DFT results

GeSi2 (C2/m), -1.5% biaxial strain in the (001) plane; PW91; strain energy: 5.310 meV/atom; mean in-plane stress (negative in compression): -2.619 GPa
cubic LuTmIn2 (Fm-3m); PBE; total magnetic moment per atom: 0.3 μB per atom